H (space group P63/mmc) by DFT-LDA (remark: doubtful: it includes the strain energy of another functional's geometry) -> energy relative to the I4/mmm structure 2.12 meV/atom
CsAgO (space group I4/mmm), started as I-4m2 by LAK (remark: doubtful: it includes the strain energy of another functional's geometry) -> energy relative to the I4/mmm structure 0.01 meV/atom
Ta2O5 (space group Pmmn) by DFT (PBEsol) -> energy relative to the I4/mmm structure -149.9 meV/atom
Nb2O5 (space group P2/m) by DFT (PBE) (remark: doubtful: it includes the strain energy of another functional's geometry) -> energy relative to the I4/mmm structure -81.51 meV/atom